Formula	Case	Theory	Remark	Ionization energy without geometry relaxation [eV]	First adiabatic ionization energy [eV]	AEA [eV]
gaseous SnMeI	name: iodo(methyl)tin	r2SCAN-D4//ωB97X-D3(BJ)	not checked against measurements	8.24	8.09	1.47